DFT results

Calculations on Sr2ZnMoO6 (Fm-3m) with r2SCAN meta-GGA yield a field gradient Vzz (Sr) of 0.00 ×10²¹ V/m², a field gradient Vzz (Zn) of 0.00 ×10²¹ V/m², a field gradient Vzz (Mo) of 0.00 ×10²¹ V/m², a field gradient Vzz (O) of 1.90 ×10²¹ V/m², a field gradient's asymmetry (O) of 0.00 and a quadrupole coupling size (O) of 1.17 MHz.

With r2SCAN meta-GGA, we obtain for Th7Pb (Fm-3m) a field gradient Vzz (Pb) of 0.00 ×10²¹ V/m².

With r2SCAN meta-GGA, we obtain for Sr2Cu9Al (Cmmm) a field gradient Vzz (Sr) of 6.81 ×10²¹ V/m², a field gradient's asymmetry (Sr) of 0.12, a quadrupole coupling size (Sr) of 50.2 MHz, a highest NQR line (Sr) of 8.36 MHz, a field gradient Vzz (Al) of 1.46 ×10²¹ V/m² and a field gradient's asymmetry (Al) of 0.19.

With r2SCAN+rVV10, we obtain for FrTl2IF2 (P21/m) a field gradient Vzz (Fr) of 18.4 ×10²¹ V/m², a field gradient's asymmetry (Fr) of 0.95, a field gradient Vzz (I) of 8.64 ×10²¹ V/m², a field gradient's asymmetry (I) of 0.65, a quadrupole coupling size (I) of 144 MHz and a highest NQR line (I) of 40.3 MHz.